DFT results

crystal, space group, case, functional, remark, unpaired electron number in the q = +1 state, unpaired electron number in the q = 0 state, unpaired electron number in the q = -1 state
ScTaO4, Pnc2, Mg on Sc's site, r²SCAN with HSE06 band edges, further charges may be stable, 0.00, 1, 0.00